compound, symmetry, system, functional, remark, result
C40 chromium disilicide, P6222, "Au(Cr), 1 of 9 replaced", LAK, doubtful, total spin moment per cell 1 μ_B; largest on-site spin moment 0.947 μ_B
niobium nickel silicide NbNiSi, Imma, -, r²SCAN+rVV10, -, electronic density of states near the Fermi level (within about 0.4 eV) 0.610 states/eV per atom
MgAu7Al2, Fmmm, "Li substituting for Au (11-fold site), 1 in 21", DFT-PBEsol, -, electronic density of states near the Fermi level (within about 0.4 eV) 0.296 states/eV per atom
SrTl2AsP, P1, -, PET-OMAD-S (machine-learned potential), -, K0 42 GPa
cadmium mercury sulfide Cd2HgS3, P3m1, -, PBEsol+D3(BJ), -, enthalpy of formation -0.57 eV/atom
lithium ruthenium oxide LiRuO3, Pnma, "(100) surface plane, 10.3 Å thin film", HSEsol, -, electronic density of states near the Fermi level (within about 0.2 eV) 0.337 states/eV per atom
La3Pt9ZnB2, P-3m1, "C substituting for B, 1 in 4", r²SCAN+SOC, doubtful: it includes the strain energy of another functional's geometry, substitutional energy 2.11 eV
TaPtNiCu, I-4m2, "(100) surface, 3.8 Å film", DFT-r2SCAN, -, work function Φ 4.84 eV
lead tin sulfide Pb5SnS6, P2/m, "(110) surface plane, 7.2 Å thin film", DFT (LDA), -, ionisation energy 5.18 eV
Li2AlBS4, I-4, "Ge(B), 1 of 8 replaced", HSEsol, -, computed maximum bandgap in the neighbourhood of the Fermi energy 2.554 eV; computed HOMO-LUMO gap 0.886 eV; total spin moment per cell 1 μ_B; largest on-site spin moment 0.202 μ_B
RuFe2Al3, P4/mmm, "(110) surface, 8.2 Å film", HISS, -, computed electronic band gap 0.00 eV
orthorhombic ytterbium fluoride, -, "(010) surface plane, 6.8 Å thin film", DFT-PBEsol, 4f levels left out, E_vac − E_CBM 2.36 eV
CoPtO4, I41md, -, PBEsol+DMFT, -, highest long-lived on-site d-electron moment in the paramagnetic (PM) phase 0.149 μ_B; largest equal-time local magnetic moment of any d shell 1.226 μ_B
MgAl6HfN8, C2/m, "S substituting for N (site 2 of 4), 1 in 16", DFT-HSE06, doubtful: it includes the strain energy of another functional's geometry, substitutional energy 3.89 eV
NaHgPO4, Cmcm, "Ge substituting for P, 1 in 4", DFT (LDA), -, total spin moment per cell 0.964 μ_B; largest on-site spin moment 0.185 μ_B
HfSi2 (hafnium disilicide), C2/c, "Pb(Si) (next to 6 Hf and 2 Si), 1 of 20 replaced", PET-OMat-S (machine-learned potential), -, substitutional energy 2.40 eV